Relaxed structures from a DFT study of ScBr3 adsorbed on Al/Sc-terminated Al3Sc(111) precovered with 10.3 H per nm²

They can include metastable forms and reference structures, such as a clean host or a free molecule. Learned potentials proposed many of the starting structures, and made any amorphous part.

A slab (Al48Br3H12Sc17), relaxed in rev-vdW-DF2 with the first 32 atoms held:
80
Lattice="11.5808 0 0 -5.7904 10.0292 0 0 0 27.5" pbc="T T F"
Sc 0 0 6
Al 2.895 0 6
Sc 5.79 0 6
Al 8.686 0 6
Al -1.448 2.507 6
Al 1.448 2.507 6
Al 4.343 2.507 6
Al 7.238 2.507 6
Sc -2.895 5.015 6
Al 0 5.015 6
Sc 2.895 5.015 6
Al 5.79 5.015 6
Al -4.343 7.522 6
Al -1.448 7.522 6
Al 1.448 7.522 6
Al 4.343 7.522 6
Al 1.448 0.836 8.364
Al 4.343 0.836 8.364
Al 7.238 0.836 8.364
Al 10.133 0.836 8.364
Sc 0 3.343 8.364
Al 2.895 3.343 8.364
Sc 5.79 3.343 8.364
Al 8.686 3.343 8.364
Al -1.448 5.85 8.364
Al 1.448 5.85 8.364
Al 4.343 5.85 8.364
Al 7.238 5.85 8.364
Sc -2.895 8.358 8.364
Al 0 8.358 8.364
Sc 2.895 8.358 8.364
Al 5.79 8.358 8.364
Sc 2.874 1.658 10.64
Sc -0.037 6.667 10.604
Al 0 1.681 10.724
Al -4.347 9.208 10.73
Al 4.365 9.211 10.712
Al -1.389 9.268 10.688
Al 5.81 1.676 10.833
Sc 8.682 1.664 10.771
Al -1.46 4.187 10.807
Al 1.511 4.218 10.765
Al 4.335 4.209 10.835
Al 7.286 4.201 10.78
Al -2.9 6.689 10.846
Al 2.885 6.685 10.82
Sc 5.783 6.694 10.784
Al 1.437 9.195 10.822
Al -1.334 7.737 12.93
Al 2.964 0.005 13.032
Al 4.277 2.488 12.958
Al 1.512 2.562 13.03
Al 0.145 4.952 13.003
Al 1.364 7.479 12.978
Sc 0.067 0.073 13.1
Al -1.332 2.57 13.136
Al 5.894 4.972 13.141
Al -4.322 7.615 13.135
Al 4.382 7.673 13.125
Al 3.023 10.026 13.126
Al 7.291 2.646 13.174
Sc -2.72 5.154 13.513
Sc 6.001 0.103 13.597
Sc 3.058 5.166 13.611
H 1.645 0.95 14.079
H 4.198 1.012 14.071
H 2.923 3.141 14.086
H 8.879 3.223 14.112
H 5.927 8.378 14.145
H 10.213 1.053 14.153
H 7.495 6.412 14.325
H -1.743 6.804 14.268
H 3.788 6.841 14.425
H 2.014 9.917 14.441
H 6.611 1.814 14.481
H 4.872 4.88 14.483
Sc -0.034 6.627 15.406
Br 2.088 5.376 16.24
Br -0.204 9.099 16.203
Br -1.966 5.099 16.27

A slab (Al48Br3H12Sc17), relaxed in rev-vdW-DF2 with the first 32 atoms held:
80
Lattice="11.5808 0 0 -5.7904 10.0292 0 0 0 27.5" pbc="T T F"
Sc 0 0 6
Al 2.895 0 6
Sc 5.79 0 6
Al 8.686 0 6
Al -1.448 2.507 6
Al 1.448 2.507 6
Al 4.343 2.507 6
Al 7.238 2.507 6
Sc -2.895 5.015 6
Al 0 5.015 6
Sc 2.895 5.015 6
Al 5.79 5.015 6
Al -4.343 7.522 6
Al -1.448 7.522 6
Al 1.448 7.522 6
Al 4.343 7.522 6
Al 1.448 0.836 8.364
Al 4.343 0.836 8.364
Al 7.238 0.836 8.364
Al 10.133 0.836 8.364
Sc 0 3.343 8.364
Al 2.895 3.343 8.364
Sc 5.79 3.343 8.364
Al 8.686 3.343 8.364
Al -1.448 5.85 8.364
Al 1.448 5.85 8.364
Al 4.343 5.85 8.364
Al 7.238 5.85 8.364
Sc -2.895 8.358 8.364
Al 0 8.358 8.364
Sc 2.895 8.358 8.364
Al 5.79 8.358 8.364
Al 0 1.675 10.72
Sc 2.901 1.665 10.705
Sc 8.679 1.662 10.705
Sc 0 6.688 10.723
Sc 5.791 6.693 10.688
Al -4.351 9.209 10.735
Al -1.41 9.243 10.728
Al 1.412 9.241 10.734
Al 4.355 9.212 10.721
Al 5.789 1.675 10.801
Al -1.479 4.181 10.768
Al 1.477 4.187 10.767
Al 4.311 4.201 10.834
Al 7.27 4.199 10.825
Al -2.916 6.639 10.788
Al 2.908 6.639 10.79
Al -0.01 4.806 12.986
Al 4.395 7.549 13.041
Al -1.657 7.692 12.971
Al 1.652 7.698 12.974
Sc -0.012 0.042 13.105
Al 2.872 0.026 13.095
Al 8.695 0.027 13.093
Al -1.451 2.52 13.068
Al 1.435 2.516 13.059
Al 7.213 2.544 13.117
Al 4.358 2.551 13.128
Al 5.782 5.05 13.12
Al 7.171 7.551 13.051
Sc -0.013 10.021 13.361
Sc -2.783 5.105 13.547
Sc 2.766 5.095 13.518
H 0 7.992 13.732
H 1.553 0.911 14.141
H 10.015 0.917 14.149
H 4.148 0.993 14.137
H 7.426 0.97 14.133
H 2.917 3.13 14.102
H 8.651 3.126 14.1
H 5.794 8.277 14.126
H 4.489 6.068 14.167
H 7.072 6.077 14.178
H -1.864 6.787 14.373
H 1.841 6.776 14.363
Sc -0.007 6.584 15.292
Br -1.928 4.987 16.229
Br 1.907 4.986 16.22
Br -0.033 9.046 16.19

A slab (Al48Br3H12Sc17), relaxed in rev-vdW-DF2 with the first 32 atoms held:
80
Lattice="11.5808 0 0 -5.7904 10.0292 0 0 0 27.5" pbc="T T F"
Sc 0 0 6
Al 2.895 0 6
Sc 5.79 0 6
Al 8.686 0 6
Al -1.448 2.507 6
Al 1.448 2.507 6
Al 4.343 2.507 6
Al 7.238 2.507 6
Sc -2.895 5.015 6
Al 0 5.015 6
Sc 2.895 5.015 6
Al 5.79 5.015 6
Al -4.343 7.522 6
Al -1.448 7.522 6
Al 1.448 7.522 6
Al 4.343 7.522 6
Al 1.448 0.836 8.364
Al 4.343 0.836 8.364
Al 7.238 0.836 8.364
Al 10.133 0.836 8.364
Sc 0 3.343 8.364
Al 2.895 3.343 8.364
Sc 5.79 3.343 8.364
Al 8.686 3.343 8.364
Al -1.448 5.85 8.364
Al 1.448 5.85 8.364
Al 4.343 5.85 8.364
Al 7.238 5.85 8.364
Sc -2.895 8.358 8.364
Al 0 8.358 8.364
Sc 2.895 8.358 8.364
Al 5.79 8.358 8.364
Sc 8.687 1.671 10.607
Sc 2.893 1.691 10.738
Al 1.451 4.184 10.734
Al 4.34 4.181 10.737
Al -2.898 6.701 10.743
Sc 0.008 6.681 10.748
Al 2.893 6.681 10.733
Sc 5.773 6.679 10.739
Al -4.337 9.191 10.739
Al -1.462 9.189 10.742
Al -0.001 1.632 10.792
Al 5.784 1.636 10.802
Al -1.481 4.201 10.802
Al 7.266 4.202 10.801
Al 1.411 9.211 10.803
Al 4.377 9.215 10.793
Al 8.682 0.08 12.968
Al 7.3 2.474 12.965
Al 10.062 2.473 12.966
Al -4.311 7.552 12.984
Al -1.494 7.55 12.985
Al -2.904 9.988 12.983
Al 1.422 2.558 13.114
Al 4.364 2.561 13.116
Al 0.028 4.97 13.13
Sc 2.891 5.018 13.116
Al 5.755 4.97 13.116
Al 1.502 7.52 13.13
Al 4.287 7.52 13.116
Sc -2.899 5.098 13.529
Sc -5.728 9.995 13.537
Sc -0.072 9.992 13.528
H 7.438 0.957 14.085
H 9.92 0.96 14.088
H 8.681 3.111 14.085
H 2.892 3.26 14.101
H 1.371 5.897 14.111
H 4.415 5.893 14.101
H 0.917 1.588 14.364
H 4.823 1.565 14.36
H -1.072 5.022 14.373
H 6.847 5.08 14.359
H 0.903 8.444 14.372
H 4.88 8.44 14.364
Sc -2.898 8.362 15.405
Br -2.897 5.929 16.254
Br -5.008 9.578 16.251
Br -0.79 9.578 16.255

A slab (Al48Br3H12Sc17), relaxed in rev-vdW-DF2 with the first 32 atoms held:
80
Lattice="11.5808 0 0 -5.7904 10.0292 0 0 0 27.5" pbc="T T F"
Sc 0 0 6
Al 2.895 0 6
Sc 5.79 0 6
Al 8.686 0 6
Al -1.448 2.507 6
Al 1.448 2.507 6
Al 4.343 2.507 6
Al 7.238 2.507 6
Sc -2.895 5.015 6
Al 0 5.015 6
Sc 2.895 5.015 6
Al 5.79 5.015 6
Al -4.343 7.522 6
Al -1.448 7.522 6
Al 1.448 7.522 6
Al 4.343 7.522 6
Al 1.448 0.836 8.364
Al 4.343 0.836 8.364
Al 7.238 0.836 8.364
Al 10.133 0.836 8.364
Sc 0 3.343 8.364
Al 2.895 3.343 8.364
Sc 5.79 3.343 8.364
Al 8.686 3.343 8.364
Al -1.448 5.85 8.364
Al 1.448 5.85 8.364
Al 4.343 5.85 8.364
Al 7.238 5.85 8.364
Sc -2.895 8.358 8.364
Al 0 8.358 8.364
Sc 2.895 8.358 8.364
Al 5.79 8.358 8.364
Sc 2.895 1.674 10.722
Sc 8.686 1.678 10.688
Al -1.456 4.194 10.735
Al 1.484 4.229 10.727
Al 4.308 4.226 10.734
Al 7.251 4.198 10.721
Al -2.895 6.689 10.719
Sc 0.006 6.68 10.705
Sc 5.784 6.677 10.706
Al -0.02 1.624 10.787
Al 5.803 1.625 10.789
Al 2.894 6.69 10.801
Al -4.373 9.195 10.768
Al -1.418 9.201 10.768
Al 1.415 9.216 10.833
Al 4.375 9.214 10.825
Al 7.29 2.535 13.04
Al 1.238 2.677 12.97
Al 4.546 2.683 12.972
Al -2.906 9.822 12.988
Al 8.677 0.035 13.12
Al 10.065 2.536 13.05
Al -0.024 5.04 13.098
Al 5.801 5.042 13.096
Sc -2.907 5.057 13.108
Al -4.344 7.535 13.069
Al -1.462 7.531 13.06
Al 1.465 7.567 13.13
Al 4.317 7.56 13.117
Sc 2.882 5.006 13.361
Sc 0.112 0.09 13.544
Sc 5.663 0.08 13.515
H 2.895 2.977 13.732
H 8.692 3.262 14.126
H -1.337 5.917 14.143
H 1.253 6.006 14.137
H 4.532 5.983 14.132
H 0.023 8.147 14.103
H 5.752 8.143 14.101
H 7.383 1.054 14.168
H 9.967 1.059 14.178
H 7.117 5.926 14.15
H 1.027 1.769 14.371
H 4.738 1.758 14.36
Sc 2.889 1.567 15.293
Br 2.866 4.029 16.19
Br -4.823 10.006 16.233
Br -0.988 10.006 16.226

A slab (Al48Br3H12Sc17), relaxed in rev-vdW-DF2 with the first 32 atoms held:
80
Lattice="11.5808 0 0 -5.7904 10.0292 0 0 0 27.5" pbc="T T F"
Sc 0 0 6
Al 2.895 0 6
Sc 5.79 0 6
Al 8.686 0 6
Al -1.448 2.507 6
Al 1.448 2.507 6
Al 4.343 2.507 6
Al 7.238 2.507 6
Sc -2.895 5.015 6
Al 0 5.015 6
Sc 2.895 5.015 6
Al 5.79 5.015 6
Al -4.343 7.522 6
Al -1.448 7.522 6
Al 1.448 7.522 6
Al 4.343 7.522 6
Al 1.448 0.836 8.364
Al 4.343 0.836 8.364
Al 7.238 0.836 8.364
Al 10.133 0.836 8.364
Sc 0 3.343 8.364
Al 2.895 3.343 8.364
Sc 5.79 3.343 8.364
Al 8.686 3.343 8.364
Al -1.448 5.85 8.364
Al 1.448 5.85 8.364
Al 4.343 5.85 8.364
Al 7.238 5.85 8.364
Sc -2.895 8.358 8.364
Al 0 8.358 8.364
Sc 2.895 8.358 8.364
Al 5.79 8.358 8.364
Sc 8.687 1.671 10.641
Al 1.448 4.183 10.729
Al 4.33 4.187 10.741
Al -2.899 6.691 10.747
Sc 0.016 6.678 10.687
Al 2.893 6.684 10.73
Sc 5.777 6.678 10.75
Al -1.453 9.195 10.747
Al -0.014 1.649 10.824
Al 5.782 1.645 10.8
Sc 2.896 1.688 10.75
Al -1.493 4.207 10.776
Al 7.256 4.2 10.8
Al -4.343 9.194 10.751
Al 1.401 9.22 10.776
Al 4.356 9.217 10.824
Al 8.623 0.064 13.026
Al 7.285 2.481 12.98
Al 10.05 2.53 13.026
Al -1.446 7.521 12.997
Al -4.326 7.572 13.003
Al -2.93 9.991 13.004
Al 1.438 2.553 13.128
Al 4.345 2.584 13.125
Al 0.001 4.94 13.077
Sc 2.858 5.036 13.117
Al 5.725 4.978 13.125
Al 4.298 7.506 13.126
Al 1.512 7.56 13.075
Sc -2.95 5.13 13.522
Sc -5.766 10.014 13.544
Sc -0.127 10.02 13.523
H -1.136 5.86 14.042
H 0.146 8.083 14.044
H 7.364 1.003 14.115
H 9.889 0.975 14.12
H 8.607 3.151 14.114
H 2.884 3.283 14.121
H 1.304 5.931 14.063
H 4.386 5.894 14.123
H 0.86 1.622 14.377
H 4.846 1.615 14.378
H 6.817 5.022 14.377
H 4.816 8.471 14.375
Sc -2.941 8.382 15.421
Br -2.881 5.92 16.244
Br -0.781 9.568 16.243
Br -5.036 9.592 16.281

A slab (Al48Br3H12Sc17), relaxed in rev-vdW-DF2 with the first 32 atoms held:
80
Lattice="11.5808 0 0 -5.7904 10.0292 0 0 0 27.5" pbc="T T F"
Sc 0 0 6
Al 2.895 0 6
Sc 5.79 0 6
Al 8.686 0 6
Al -1.448 2.507 6
Al 1.448 2.507 6
Al 4.343 2.507 6
Al 7.238 2.507 6
Sc -2.895 5.015 6
Al 0 5.015 6
Sc 2.895 5.015 6
Al 5.79 5.015 6
Al -4.343 7.522 6
Al -1.448 7.522 6
Al 1.448 7.522 6
Al 4.343 7.522 6
Al 1.448 0.836 8.364
Al 4.343 0.836 8.364
Al 7.238 0.836 8.364
Al 10.133 0.836 8.364
Sc 0 3.343 8.364
Al 2.895 3.343 8.364
Sc 5.79 3.343 8.364
Al 8.686 3.343 8.364
Al -1.448 5.85 8.364
Al 1.448 5.85 8.364
Al 4.343 5.85 8.364
Al 7.238 5.85 8.364
Sc -2.895 8.358 8.364
Al 0 8.358 8.364
Sc 2.895 8.358 8.364
Al 5.79 8.358 8.364
Sc 2.907 1.686 10.697
Al 5.803 1.656 10.74
Sc 8.686 1.653 10.723
Al 1.45 4.189 10.738
Sc -0.008 6.688 10.72
Sc 5.787 6.694 10.748
Al -1.425 9.206 10.726
Al 4.361 9.209 10.719
Al 0 1.652 10.756
Al -1.479 4.19 10.795
Al 4.337 4.192 10.75
Al 7.262 4.188 10.791
Al -2.887 6.64 10.761
Al 2.891 6.676 10.752
Al -4.343 9.21 10.758
Al 1.446 9.188 10.753
Al 2.927 0.023 13.048
Al -4.305 7.539 13.018
Al -1.423 2.504 13.123
Al 1.423 2.491 13.082
Al 4.346 2.51 13.099
Al 7.194 2.511 13.107
Al 5.728 4.941 13.139
Al -0.02 4.95 13.116
Sc 2.851 4.994 13.141
Al 1.454 7.519 13.108
Al 4.238 7.517 13.101
Al -1.515 7.574 13.141
Sc 0.012 10.024 13.141
Al 2.908 9.964 13.142
Sc 5.793 9.985 13.185
Sc 8.653 5.031 13.447
H 1.586 0.907 14.107
H 7.381 0.875 14.141
H 4.242 0.951 14.117
H 8.648 3.073 14.084
H 2.868 3.17 14.13
H 1.276 5.894 14.135
H 4.423 5.857 14.105
H -1.213 5.968 14.07
H 0.02 8.206 14.132
H 10.034 0.939 14.166
H 6.961 5.973 14.183
H 6.637 8.371 14.435
Sc -4.12 7.204 15.962
Br -2.865 4.988 16.263
Br -2.612 9.047 16.641
Br 5.213 7.16 16.965

A slab (Al48H12Sc16), relaxed in rev-vdW-DF2 with the first 32 atoms held:
76
Lattice="11.5808 0 0 -5.7904 10.0292 0 0 0 27.5" pbc="T T F"
Sc 0 0 6
Al 2.895 0 6
Sc 5.79 0 6
Al 8.686 0 6
Al -1.448 2.507 6
Al 1.448 2.507 6
Al 4.343 2.507 6
Al 7.238 2.507 6
Sc -2.895 5.015 6
Al 0 5.015 6
Sc 2.895 5.015 6
Al 5.79 5.015 6
Al -4.343 7.522 6
Al -1.448 7.522 6
Al 1.448 7.522 6
Al 4.343 7.522 6
Al 1.448 0.836 8.364
Al 4.343 0.836 8.364
Al 7.238 0.836 8.364
Al 10.133 0.836 8.364
Sc 0 3.343 8.364
Al 2.895 3.343 8.364
Sc 5.79 3.343 8.364
Al 8.686 3.343 8.364
Al -1.448 5.85 8.364
Al 1.448 5.85 8.364
Al 4.343 5.85 8.364
Al 7.238 5.85 8.364
Sc -2.895 8.358 8.364
Al 0 8.358 8.364
Sc 2.895 8.358 8.364
Al 5.79 8.358 8.364
Sc 8.687 1.671 10.623
Al 0.011 1.646 10.749
Al 1.468 4.192 10.748
Al -2.898 6.701 10.728
Al 2.894 6.662 10.748
Al -4.333 9.188 10.728
Al -1.462 9.188 10.728
Al 4.37 9.197 10.749
Al 5.774 1.649 10.751
Sc 2.893 1.683 10.778
Al -1.461 4.203 10.757
Al 4.325 4.189 10.753
Al 7.25 4.205 10.751
Sc 0.004 6.684 10.784
Sc 5.78 6.683 10.778
Al 1.42 9.193 10.757
Al 8.679 0.058 12.959
Al 7.279 2.483 12.956
Al 10.08 2.483 12.959
Al -4.268 7.575 13.062
Al -1.537 7.574 13.062
Al -2.904 9.938 13.062
Sc 5.789 0.002 13.176
Sc 11.567 0.008 13.171
Al 1.391 2.533 13.188
Al 4.39 2.536 13.188
Al -0.009 4.955 13.2
Sc 2.89 5.018 13.167
Al 5.789 4.959 13.189
Sc 8.683 5.015 13.176
Al 1.495 7.56 13.2
Al 4.293 7.558 13.188
H 7.407 0.94 14.056
H 9.951 0.941 14.058
H 8.68 3.145 14.056
H 2.902 3.226 14.163
H 1.338 5.913 14.166
H 4.447 5.904 14.163
H 1.012 1.341 14.373
H 4.754 1.335 14.367
H -1.233 5.23 14.38
H 7.011 5.246 14.367
H 0.644 8.482 14.381
H 5.135 8.483 14.373
